[HSE06] self-trapped holes (a peroxide at charge +2) in amorphous InGaZnO4 of low density (4.75 g/cm³), on atoms within a few Å of an O site at the top of the valence band, originally bonded to Zn at 1.85 Å, Zn at 1.91 Å, In at 2.08 Å (remark: a learned potential made the glass; not checked against measurements, and a related check on crystals missed; a single hole may be bound too weakly; one site in one model; includes a lasting rearrangement of the glass): transition level ε(1+/2+) measured down from the CBM = 1.93 eV, transition level ε(0/1+) measured down from the CBM = 2.19 eV, transition level ε(1+/2+) measured from the VBM = 0.78 eV, transition level ε(0/1+) measured from the VBM = 0.52 eV
[transition-state theory on optB88-vdW//r²SCAN+rVV10] clean Ru(0001), reaction MoCl5 → MoCl4* + Cl* at a full inhibitor layer of acetic acid (bound by AcOH → C2H3O2* + ½ H2; 7.6 per nm²), less one molecule per cell,, 1.57 nm² cell, gas at 10 Pa (remark: not checked against measurements; from a constrained structure, not a true saddle; the adsorbed precursor is ionized, so this holds only at about one per cell; the inhibitors move aside, over an unknown barrier; the top may be a constrained point on the way into the layer; with estimated vibrations): log10 of the rate constant from the adsorbed state in s⁻¹ at 400 °C = 6.1